1. ferroelectric orthorhombic HfO₂, vacancy–Zr complex (Va_O–Zr_Hf), charge +1, spin 1/2, on the O site with 3 Hf at a mean 2.10 Å, about C1 symmetry, nucleus: Hf with 7 O at 2.04 to 2.26 Å, 6.43 Å from the atom with the most spin: r2SCAN on HSE06 geometries (remark: the electron may be partly the host's own; the isotropic part lacks core polarization) ¹⁷⁷Hf Fermi contact hyperfine interaction 15.6 MHz, dipolar ¹⁷⁷Hf hyperfine coupling constant T (A∥ = a_iso + 2T) 0.57 MHz